{"compound": "SiO2(101) (α-cristobalite, 4.9 single silanols/nm²)", "system": "band of the bend of OH bonded to Si (mixed with the Si-O stretch of OH bonded to Si; one mode per cell) at the reacting site before the step O-HfCl3* + H2S → O-HfCl2(SH)* + HCl (earlier: HfCl4 binds at O-H and loses Cl as HCl), lateral cell size 1.6 nm²", "method": "r²SCAN+rVV10", "remark": "such values missed their lab check in r2SCAN+rVV10", "vibrational frequency in the harmonic approximation [cm⁻¹]": 911}
{"compound": "Si(110) slab with H atoms on the remaining surface sites", "system": "band of the bend of SiH bonded to three Si (2 modes per cell) at the reacting site after the step NH3(g) → NH2* + H* (at two bonded surface atoms (bare Si and bare Si)), lateral cell size 1.3 nm²", "method": "r²SCAN+rVV10", "remark": "the product may have lower forms", "intensity-weighted average harmonic wavenumber [cm⁻¹]": 626, "harmonic wavenumber after deuteration (H → D) [cm⁻¹]": 477}